Simulation summary

At the GW (G0W0@r²SCAN) level, SrW2O6 (C2/m) shows a theoretical band-gap energy of 1.69 eV.
At the r²SCAN+rVV10 level, Na2PaPuTe4 (P2/m) shows a formation energy of -1.23 eV/atom.
According to r²SCAN, tetragonal Cu₄Y₂GeSi₃ (P4̄m2, No. 115) has an ε′(633 nm) of 4.7 and an absorptive part ε2 of the complex permittivity for 633 nm light of 17.
At the r²SCAN+rVV10 level, C16H26Cu2N4O12 (P-1) shows a net magnetization of 0.00 μB per atom.
According to r²SCAN, Nb4AlC2 (Cmcm) has an unscreened Drude plasma energy of 3.39 eV, a minimum unscreened ħω_p over polarizations of 2.59 eV, a lowest volume plasmon energy Ep of 21.48 eV, a solar-weighted absorptance of an optically thick sample of 45 %, a visible light transmittance of a 10 nm film of 23 % and a hyperbolic bandwidth of 0.00 eV.
At the r²SCAN level, hexagonal Co₅Si₃ (P6₃/mcm, No. 193) shows a plasma frequency of 3.11 eV, a square root of the mean-square Fermi velocity of 2.61 ×10⁵ m/s, an electrical resistivity times electron MFP of 17.2 ×10⁻¹⁶ Ω m², a min. plasma freq. of 2.41 eV, a maximum plasma frequency of 4.16 eV and a ρλ product along the best axis of 8.80 ×10⁻¹⁶ Ω m².
According to r²SCAN+rVV10, DyPaS4 (P2/m) has a Pa–S nearest-neighbor distance of 2.60 Å and a Dy–S nearest-neighbor distance of 2.73 Å.
According to r²SCAN, Zr4Rh7Si6 (Im-3m) has an ε′(633 nm) of 6.9 and an absorptive part ε2 of the complex permittivity for 633 nm light of 24.
According to r²SCAN+rVV10, trigonal HfAgNaCl₆ (P3̄1c, No. 163) has an effective mass of electrons of 4.30 m₀.
At the r²SCAN+U level, monoclinic ZnCuAgF₆ (C2/c, No. 15) shows a net magnetization of 0.00 μB per atom.
According to r²SCAN, Mg10Si3O14F4 (Pnnm) has a hole effective mass along c of 40 m₀.
At the HSE06 level, inverse spinel SnMg₂O₄ (Imma, No. 74) shows a theoretical min. direct gap of 4.48 eV, a theoretical band gap with SOC of 4.48 eV and a theoretical smallest direct gap including spin–orbit coupling (SOC) of 4.48 eV.
At the r²SCAN level, trigonal Y₃P₂Se (P3̄m1, No. 164) shows an ε2^inter(3 eV) of 6.6 and an ε2^inter(5 eV) of 8.5.
At the r²SCAN+rVV10 level, tetragonal In₂BiSe₄ (P4/nnc, No. 126) shows an elastic constant C11 of 44.7 GPa, an elastic constant C12 of 2.9 GPa, an elastic constant C13 of 9.2 GPa, an elastic constant C33 of 74.6 GPa, an elastic constant C44 of 11.4 GPa and an elastic constant C66 of 11.9 GPa.
At the r²SCAN level, orthorhombic SnB₄S₇ (Pmn2₁, No. 31) shows a ΔE(VB1–VB2) of 0.35 eV.
According to r²SCAN, orthorhombic AlCo₂Ho₂ (Immm, No. 71) has an elastic constant C44 of 23.9 GPa, an elastic constant C55 of 41.7 GPa and an elastic constant C66 of 37.1 GPa.
At the r²SCAN level, La2Fe3Si5 (Ibam) shows an occupation n_5d per La atom of 2.5, an EF-referenced center of mass of the occupied La 5d partial DOS of -2.99 eV, an occupation n_4f per La atom of 0.2, an EF-referenced center of mass of the occupied La 4f partial DOS of -1.92 eV, an occupation n_3d per Fe atom of 6.9 and an EF-referenced center of mass of the occupied Fe 3d partial DOS of -2.30 eV.
At the r²SCAN level, Sr2Pd3InGa4 (P-4m2) shows a hyperbolic bandwidth of 0.00 eV and a mean ε2 over 800–2500 nm (interband only, no Drude term) of 36.
According to r²SCAN shifted to the HSE06 gap, rhombohedral Ag₃SI (R3, No. 146) has a theoretical blueshift of the absorption onset from the bandgap of 0.48 eV, a direct optical absorption onset E_onset at 10 μm⁻¹ of 2.94 eV, an α_dir(589 nm) of 2.5 per μm and an ideal solar cell efficiency for a 0.5 μm thick absorber with direct absorption only of 16.0 %.
According to r²SCAN, orthorhombic AlCaSr₂Ge₂ (Ibam, No. 72) has an average Sr Bader charge of 1.25 e, an average Ca Bader charge of 1.26 e, an average Al Bader charge of 1.18 e and an average Ge Bader charge of -2.47 e.
According to r²SCAN+U, Cu3(SeO3)2Cl2 (P-1) has a maximum local spin magnetic moment μ_spin within a sphere of 0.71 μB.
At the r²SCAN level, cubic CdHg₂La (Fm3̄m, No. 225) shows a perceptual lightness L* of 79, a CIELAB a* of 9, a b* (CIELAB color) of 8 and a C*ab of 12.
At the r²SCAN+rVV10 level, 1T-PdSe₂ (P3̄m1, No. 164) shows a formation energy of -0.32 eV/atom.
According to r²SCAN+U, monoclinic CoCu₃Cs₂F₁₂ (C2/m, No. 12) has a site-resolved magnetic moment (Co) of 3.02 μB.
According to r²SCAN, ZnIn9Bi2 (P4/mmm) has an occupation n_3d per Zn atom of 10, an EF-referenced center of mass of the occupied Zn 3d partial DOS of -7.47 eV, an occupation n_5s per In atom of 1.3, an EF-referenced center of mass of the occupied In 5s partial DOS of -4.72 eV, an occupation n_5p per In atom of 1.8 and an EF-referenced center of mass of the occupied In 5p partial DOS of -3.52 eV.
According to r²SCAN+rVV10, monoclinic W₂TeSe₃ (Pm, No. 6) has a formation energy of -0.43 eV/atom.
At the r²SCAN level, CrIr5P (P4/mmm) shows a size of the spin moment per chromium atom with spin-orbit interaction included of 2.09 μB and a net spin moment μS from a spin-orbit calculation of 1.40 μB per formula unit.
According to r²SCAN, orthorhombic Au₂CaBa (Amm2, No. 38) has a plasma frequency of 3.79 eV, a square root of the mean-square Fermi velocity of 4.96 ×10⁵ m/s, an electrical resistivity times electron MFP of 18.8 ×10⁻¹⁶ Ω m², a min. plasma freq. of 2.95 eV, a maximum plasma frequency of 4.35 eV and a ρλ product along the best axis of 15.4 ×10⁻¹⁶ Ω m².
According to r²SCAN, trigonal SmCs₃Sb₂O₆ (P3̄m1, No. 164) has a ΔE(VB1–VB2) of 0.69 eV.
According to r²SCAN+rVV10, monoclinic PaLaK₂Se₄ (P2/m, No. 10) has a site-resolved magnetic moment (La) of 0.07 μB and a site-resolved magnetic moment (Pa) of 1.40 μB.
At the r²SCAN level, monoclinic Sn₄Cu₂Ba₃ (C2/m, No. 12) shows a Cu–Sn nearest-neighbor distance of 2.58 Å, a Ba–Cu nearest-neighbor distance of 3.60 Å and a Ba–Sn nearest-neighbor distance of 3.63 Å.
According to HSE06, monoclinic C₆H₄KNO₃ (P2₁/c, No. 14) has a theoretical band-gap energy of 2.63 eV.